* amorphous phase of InGaZnO4 (3 K/ps quench), O atom (bonded to 2 Ga and 1 Zn; 2.75 Å from the defect) at an O vacancy holding two H (charge 0; as two H on metals; the missing O was bonded to 1 In, 1 Ga and 2 Zn; nearest metals Ga at 1.9 Å, Zn at 2.2 Å, In at 2.4 Å, Zn at 2.5 Å and Ga at 3.5 Å): DFT-r2SCAN (remark: such values missed their lab check; a learned potential made the glass) nuclear quadrupole coupling constant C_Q of ¹⁷O 4.59 MHz, quadrupolar asymmetry parameter η_Q 0.69